Calculated properties

According to rev-vdW-DF2, Al(C2H5)3 adsorbed on Al-terminated γ-TiAl(110) precovered with 8.8 CH3 per nm² (cell cross-section 1.37 nm^2) (remark: the surface itself rearranges; the layer has a lower arrangement that the search missed; the search may have missed a lower arrangement of the layer; may include a further rebuilding of the surface; the layer is metastable) has an adsorption-induced work function change of -0.26 eV and a harmonic ν_max of the adsorbate of 2986 cm-1.